Q: What does HSE give for Ge on Hf's site near the interface of monoclinic HfO2(001) on amorphous SiO2 (site 0.5 Å inside monoclinic HfO₂, counted from interface 2, coordinated to 7 O) (remark: one site in one model; a metastable level; this method missed its lab check)?
A: The vertical -1→0 transition level above the VBM of monoclinic HfO₂ is 2.60 eV, the Franck-Condon relaxation energy in charge state 0 after the vertical transition from -1 is 1.98 eV and the ΔQ = (Σ m_i ΔR_i²)^½ between charge states 0 and -1 is 5.2 amu^½ Å.